Calculated properties

Crystal & Space group & Functional & Lowest Γ-point phonon frequency excluding acoustic modes (imaginary reported as negative) [cm^-1] \\
\hline
MnFeGa & I4mm & PBEsol & 173.0 \\
Mo$_5$Nb$_6$Rh & Immm, No. 71 & PBEsol & 133.5 \\